Si₂N₂O, silicon recoil atom, sinoite structure, axes c < b < a, bonded to 3 N and 1 O, 200-atom cell at 0 K, kicked along [0.4 -1 0.14], 32° from pointing at a bonded neighbour, on a line that passes 0.5 Å from the Si atom 3.0 Å ahead, one trajectory after a recoil of 56.3 eV / r²SCAN molecular dynamics / shortest O-Si interatomic distance in the supercell during the trajectory: 1.32 Å / Si–Si distance of closest approach in the simulation cell: 1.67 Å